Simulation summary

formula, symmetry, theory, ρ [g/cm^3], energy relative to competing phases [meV per atom], E_coh [eV atom⁻¹], N(EF) [per eV per atom]
Sc2Co12P7, P-6, r2SCAN+rVV10, 7.14, 0, 5.18, 0.34